{"compound": "HfGeSi₂O₈", "space_group": "P3, trigonal", "system": "+1.6% isotropic strain within the (0001) plane", "method": "DFT-r2SCAN", "energy relative to the unstrained cell [meV/atom]": 0.685, "mean in-plane stress, positive in tension [GPa]": 0.639}